{"compound": "SrCaZnBi2", "space_group": "#36", "system": "n-type carriers", "method": "HSE06 with spin–orbit coupling", "thermopower S with 1e+18 carriers/cm³ at room temperature [μV/K]": -14, "thermopower S with 1e+19 carriers/cm³ at room temperature [μV/K]": -25, "thermopower S with 1e+20 carriers/cm³ at room temperature [μV/K]": -52, "thermopower S with 1e+21 carriers/cm³ at room temperature [μV/K]": -13}
{"compound": "Cs2PdI2Cl4", "space_group": "#139", "system": "p-type carriers", "method": "r2SCAN with spin–orbit coupling", "remark": "The undoped crystal's own electrons and holes change the coefficient by 10 μV/K or more up to 10¹⁸ per cm³ at 600 K and up to 10¹⁹ at 900 K, and the second set's often at heavier doping and lower temperature too. Those values, of which some even have their sign reversed, hang on the gap, and on giving electrons and holes the same relaxation time. r2SCAN usually makes a gap too narrow. HSE06 gives these bands a gap of 1.30 eV", "thermopower S with 1e+18 carriers/cm³ at room temperature [μV/K]": 546, "thermopower S with 1e+19 carriers/cm³ at room temperature [μV/K]": 351, "thermopower S with 1e+20 carriers/cm³ at room temperature [μV/K]": 178, "thermopower S with 1e+21 carriers/cm³ at room temperature [μV/K]": 68}
{"compound": "Cd5SeS4", "space_group": "R3m", "system": "electrons", "method": "HSE06 with spin–orbit coupling", "thermopower S with 1e+18 carriers/cm³ at room temperature [μV/K]": -262, "thermopower S with 1e+19 carriers/cm³ at room temperature [μV/K]": -97, "thermopower S with 1e+20 carriers/cm³ at room temperature [μV/K]": -28}
{"compound": "LaAg(CO3)2", "space_group": "C2/c", "system": "electrons", "method": "r2SCAN with spin–orbit coupling", "thermopower S with 1e+18 carriers/cm³ at room temperature [μV/K]": -472, "thermopower S with 1e+19 carriers/cm³ at room temperature [μV/K]": -277, "thermopower S with 1e+20 carriers/cm³ at room temperature [μV/K]": -108, "thermopower S with 1e+21 carriers/cm³ at room temperature [μV/K]": -24}